Q: What does WC give for a (110) slab of Zr3Ti2Ag (P4/mmm) (film 10.8 angstroms in thickness) (remark: doubtful: it includes the strain energy of another functional's geometry)?
A: The surface energy is 1.71 J/m2.

Q: What does SOGGA give for wolframite-type gallium tantalate?
A: The mean electronic relative permittivity is 5.061 and the long-wavelength refractive index (mean over directions) is 2.250.

Task: estimate the r2SCAN+D3(BJ)-ATM result for a (010) slab of MgCd5Te6 (Cm) (film 6.9 angstroms in thickness).
Answer: computed smallest direct gap 2.106 eV

Q: What does HSE give for a (001) slab of HfAg (P4/nmm) (film 19.6 angstroms in thickness)?
A: The work function is 4.30 eV.